Simulation summary

aqueous cleavage of the Si-Si bond of SiH2(NH2)-SiH3 (a cluster model of silicon-rich nitride) by water, +3 explicit H2O, pure H2O, associative; LC-ωPBE-D3(BJ)/SMD//B3LYP-D4 (remark: this method missed its lab check); relative Gibbs energy of the pre-reactive complex (25 °C, separated reactants as zero): 13.9 kJ mol⁻¹; Gibbs free energy of the first transition state (Si-O bond formation and 4 H transfers) relative to the separated reactants at 25 °C: 65.6 kJ mol⁻¹; G(first intermediate, adduct) − G(separated reactants) at 25 °C: -10.9 kJ mol⁻¹; relative Gibbs energy of TS2 (Si-Si cleavage, 25 °C, separated reactants = 0): 74.1 kJ mol⁻¹; Gibbs energy of the 2nd intermediate with respect to the infinitely separated reactants at 25 °C (bond ruptured, new group attached to the centre): 62.2 kJ mol⁻¹; G(product complex) − G(separated reactants) at 25 °C: -99.2 kJ mol⁻¹
the aqueous cleavage of the Si-O bond of Si(OH)3-OSi(OH)3 (a cluster model of SiO2) by HF, 1 further explicit water, etchant at 1 mol/L, associative path; ωB97M-V/SMD//B3LYP-D4 (remark: this method missed its lab check); relative Gibbs energy of the pre-reactive complex (25 °C, separated reactants as zero): 19.4 kJ mol⁻¹; G(TS1) − G(separated reactants) for Si–F bond formation with H transfer at 25 °C: 65.9 kJ mol⁻¹; G(first intermediate, adduct) − G(separated reactants) at 25 °C: 37.2 kJ mol⁻¹; G_rel of the 2nd TS (H transfer, 25 °C, reference: reactants at infinite separation): 37.8 kJ mol⁻¹; relative free energy at 25 °C of the adduct formed as the second intermediate, with the sum of the isolated reactants set to zero: 21.4 kJ mol⁻¹; ΔG‡ of TS3 (step with 2 H transfers) with respect to the separated reactants at 25 °C: 58.8 kJ mol⁻¹
attack of the F⁻ ion on Si(SiH3)3–Br (a cluster mimicking halogen-etched silicon) with Si–Br bond cleavage under aqueous conditions, 1 M etchant, 6 more waters treated explicitly, associative channel; LC-ωPBE-D3(BJ)/SMD//B3LYP-D4 (remark: this method missed its lab check); relative Gibbs energy of the pre-reactive complex (25 °C, separated reactants as zero): 26.5 kJ mol⁻¹; ΔG(INT) vs. separated reactants (adduct, 25 °C): -25.0 kJ mol⁻¹; G(product complex) − G(separated reactants) at 25 °C: -43.4 kJ mol⁻¹
aqueous cleavage of the Si-O bond of Si(OSi(OH)3)2(OH)-OSi(OH)3 (a cluster model of SiO2) by water (helped by H3PO4), 1 M etchant, 3 more waters treated explicitly, associative channel; ωB97M-V/SMD//B3LYP-D4 (remark: this method missed its lab check); relative Gibbs energy of the pre-reactive complex (25 °C, separated reactants as zero): 7.0 kJ mol⁻¹; first transition-state free energy referenced to the reactants at infinite separation (silicon–oxygen bond formation, 25 °C): 61.4 kJ mol⁻¹; G(first intermediate, adduct) − G(separated reactants) at 25 °C: 60.0 kJ mol⁻¹; relative free energy at 25 °C of the adduct formed as the second intermediate, with the sum of the isolated reactants set to zero: 68.4 kJ mol⁻¹; ΔG‡ for Si-O bond cleavage via TS3 measured from the separated reactants at 25 °C: 80.6 kJ mol⁻¹; G(product complex) − G(separated reactants) at 25 °C: 28.7 kJ mol⁻¹
aqueous oxidation of the Si-P bond of SiH2(OH)-PH2 (a cluster model of phosphorus-doped silicon) by ClO⁻, reactants plus 3 explicit H2O, etchant conc. 1 M, multistep oxidative route; PBE0-D3(BJ)/SMD//B3LYP-D4 (remark: this method missed its lab check); relative Gibbs energy of the pre-reactive complex (25 °C, separated reactants as zero): 11.3 kJ mol⁻¹; first transition-state free energy referenced to the reactants at infinite separation (silicon–oxygen bond formation, 25 °C): 37.0 kJ mol⁻¹; ΔG(INT) vs. separated reactants (adduct, 25 °C): 26.9 kJ mol⁻¹; relative Gibbs free energy of transition state 2 vs. separated reactants, P–O bond forming, Si–P and O–Cl bonds breaking, at 25 °C: 37.8 kJ mol⁻¹; G(product complex) − G(separated reactants) at 25 °C: -368.6 kJ mol⁻¹
OH⁻ attack on the Si-C bond of SiF3-CH=CH2 in water, a cluster model of pristine or plasma-treated low-k dielectric, 1 M etchant, 3 more waters treated explicitly, associative channel; ωB97M-V/C-PCM//B3LYP-D4 (remark: this method missed its lab check); relative Gibbs energy of the pre-reactive complex (25 °C, separated reactants as zero): 42.7 kJ mol⁻¹; G(first intermediate, adduct) − G(separated reactants) at 25 °C: -62.1 kJ mol⁻¹; free energy of the second transition state (formation of the Si–O bond) relative to the isolated reactants at 25 °C: -25.7 kJ mol⁻¹; relative free energy at 25 °C of the adduct formed as the second intermediate, with the sum of the isolated reactants set to zero: -28.5 kJ mol⁻¹; Gibbs free energy of TS3 relative to separated reactants, Si-C cleavage with H transfer, at 25 °C: 62.1 kJ mol⁻¹; G(product complex) − G(separated reactants) at 25 °C: -156.5 kJ mol⁻¹
cleavage of the Ge–H bond in the GeH(SiH3)2–H cluster model of SiGe by NH2O⁻ in aqueous solution, 3 additional explicit water molecules, 1 M etchant, direct pathway without adduct formation; ωB97M-V/C-PCM//B3LYP-D4 (remark: this method missed its lab check); relative Gibbs energy of the pre-reactive complex (25 °C, separated reactants as zero): 37.7 kJ mol⁻¹; ΔG_TS relative to the free reactants at 25 °C (Ge–O formed, Ge–H broken, 2 H transferred): 118.7 kJ mol⁻¹; G(product complex) − G(separated reactants) at 25 °C: 25.8 kJ mol⁻¹
aqueous H2O2 oxidation, with HF participating, of the Si–Ge bond in a cluster mimicking SiGe (SiH3-GeH3), multi-step oxidation pathway, 3 extra explicit waters, 1 mol L⁻¹ pre-associated etchant; ωB97M-V/C-PCM//B3LYP-D4 (remark: this method missed its lab check); relative Gibbs energy of the pre-reactive complex (25 °C, separated reactants as zero): 34.2 kJ mol⁻¹; ΔG(INT) vs. separated reactants (adduct, 25 °C): 114.5 kJ mol⁻¹; G(TS2) − G(separated reactants), Ge–O forms, Si–Ge breaks, O–O breaks, 2 H transfers, 25 °C: 138.8 kJ mol⁻¹; G(product complex) − G(separated reactants) at 25 °C: -402.6 kJ mol⁻¹
reaction of the HF2⁻ anion with InF2(H2O)–NHIn(OH)2(H2O) (model compound for InN) that cleaves the In–N linkage in water, 3 additional explicit H₂O, etchant at 1 mol L⁻¹, path starting with binding of the new group at the metal center; LC-ωPBE-D3(BJ)/SMD//B3LYP-D4 (remark: this method missed its lab check; includes the metal's uptake of water; the metal may hold too few waters; forms with a further bridge, which can be much lower, were left out); relative Gibbs energy of the pre-reactive complex (25 °C, separated reactants as zero): -51.9 kJ mol⁻¹; ΔG‡ of the first step (concerted In–F formation and In–O cleavage) measured from the separated reactants at 25 °C: -20.9 kJ mol⁻¹; ΔG of the intermediate vs. separated reactants (bond intact, new ligand other than H2O on the metal, 25 °C): -64.3 kJ mol⁻¹; Gibbs free energy ΔG at 25 °C of the second transition state, in which the In–N bond breaks and H is transferred, referenced to infinitely separated reactants: 6.6 kJ mol⁻¹; G(product complex) − G(separated reactants) at 25 °C: -79.1 kJ mol⁻¹
Si-Si bond rupture of Si(OH)2-Si under attack by HF (with H3O⁺) in aqueous solution, on an edge of a ten-atom cage of silicon with H caps, as on a (100) face (cluster model), microsolvated by 3 additional H2O, c(preassociated etchant) = 1 mol/L, associative path; ωB97M-V/SMD//B3LYP-D4 (remark: this method missed its lab check); relative Gibbs energy of the pre-reactive complex (25 °C, separated reactants as zero): 25.1 kJ mol⁻¹; Gibbs free energy of the first transition state (Si-F bond formation and 2 H transfers) relative to the separated reactants at 25 °C: 76.6 kJ mol⁻¹; ΔG(INT) vs. separated reactants (adduct, 25 °C): 63.9 kJ mol⁻¹; ΔG‡ of TS2 for Si–Si scission with 3 H transfers at 25 °C, measured from the separated reactants: 80.5 kJ mol⁻¹; G(product complex) − G(separated reactants) at 25 °C: -86.0 kJ mol⁻¹
aqueous cleavage of the Si-Si bond of SiH(OSiH3)(SiH3)-SiH3 (a cluster model of silicon's native oxide) by acid hydrolysis with H3O⁺, 3 additional explicit water molecules, 1 M etchant, direct pathway without adduct formation; r2SCAN-D4/SMD//B3LYP-D4 (remark: this method missed its lab check; probably too high, as the hydronium must stay beside the bond); relative Gibbs energy of the pre-reactive complex (25 °C, separated reactants as zero): 39.7 kJ mol⁻¹; Gibbs free energy of the transition state (Si–O formation, Si–Si cleavage and 2 H transfers) relative to the separated reactants at 25 °C: 156.1 kJ mol⁻¹; G(product complex) − G(separated reactants) at 25 °C: -45.4 kJ mol⁻¹
Al-N bond breaking by F⁻(aq) in AlN modeled as an Al(NH2)2(NH3)-NHAl(NH2)2(NH3) cluster, 3 additional explicit H₂O, etchant at 1 mol L⁻¹, path starting with binding of the new group at the metal center; r2SCAN-D4/SMD//B3LYP-D4 (remark: this method missed its lab check; includes the metal's uptake of water; the metal may hold too few waters; forms with a further bridge, which can be much lower, were left out); relative Gibbs energy of the pre-reactive complex (25 °C, separated reactants as zero): -129.3 kJ mol⁻¹; first transition-state free energy referenced to the reactants at infinite separation (aluminum–fluorine bond formation, 25 °C): -65.4 kJ mol⁻¹; relative Gibbs energy of intermediate 1 (bond intact, new group other than H2O on the metal center, 25 °C, separated reactants = 0): -127.9 kJ mol⁻¹; G_rel of the 2nd TS (H transfer, 25 °C, reference: reactants at infinite separation): -100.9 kJ mol⁻¹; Gibbs free energy of the second intermediate (bond intact, new non-water ligand on the metal) relative to the separated reactants at 25 °C: -111.9 kJ mol⁻¹; ΔG‡ for Al-N bond cleavage via TS3 measured from the separated reactants at 25 °C: -89.3 kJ mol⁻¹
the aqueous cleavage of the Si-N bond of Si(NH2)(OH)2-N(SiH3)2 (a cluster model of silicon nitride) by HF with H3O⁺, 3 further explicit waters, etchant at 1 mol/L, its parts already together, associative path; LC-ωPBE-D3(BJ)/SMD//B3LYP-D4 (remark: this method missed its lab check); relative Gibbs energy of the pre-reactive complex (25 °C, separated reactants as zero): -19.0 kJ mol⁻¹
aqueous-phase H2O2 oxidation of the Ge-H bond in the Ge(GeH3)(OH)2-H cluster model of Ge, reactants plus 3 explicit H2O, etchant conc. 1 M, multistep oxidative route; r2SCAN-D4/SMD//B3LYP-D4 (remark: this method missed its lab check); relative Gibbs energy of the pre-reactive complex (25 °C, separated reactants as zero): 10.7 kJ mol⁻¹; ΔG(INT) vs. separated reactants (adduct, 25 °C): 66.3 kJ mol⁻¹; relative free energy ΔG of transition state 2 (H–O formation with rupture of Ge–H and O–O) at 25 °C with the separated reactants taken as zero: 101.2 kJ mol⁻¹; G(product complex) − G(separated reactants) at 25 °C: -365.5 kJ mol⁻¹
HF-facilitated reaction of water with Si(OH)F2-F that breaks the Si–F bond in aqueous solution, 1 M etchant, 3 more waters treated explicitly, associative channel; DLPNO-CCSD(T)/CBS//B3LYP-D4 plus ωB97M-V/SMD solvation (remark: this method missed its lab check); relative Gibbs energy of the pre-reactive complex (25 °C, separated reactants as zero): 24.2 kJ mol⁻¹; first transition-state free energy referenced to the reactants at infinite separation (silicon–oxygen bond formation, 25 °C): 38.7 kJ mol⁻¹
the aqueous cleavage of the Si-O bond of Si(OSiH3)2(OH)-OH (a cluster model of SiO2) by HF with H3PO4, 3 further explicit waters, etchant at 1 mol/L, its parts already together, associative path; PBE0-D3(BJ)/SMD//B3LYP-D4 (remark: this method missed its lab check); relative Gibbs energy of the pre-reactive complex (25 °C, separated reactants as zero): 23.6 kJ mol⁻¹; G(TS1) − G(separated reactants) for Si–F bond formation with H transfer at 25 °C: 60.0 kJ mol⁻¹; G(first intermediate, adduct) − G(separated reactants) at 25 °C: 36.4 kJ mol⁻¹; relative free energy at 25 °C of the adduct formed as the second intermediate, with the sum of the isolated reactants set to zero: 36.6 kJ mol⁻¹; ΔG‡ for Si-O bond cleavage via TS3 measured from the separated reactants at 25 °C: 51.7 kJ mol⁻¹; G(product complex) − G(separated reactants) at 25 °C: 3.8 kJ mol⁻¹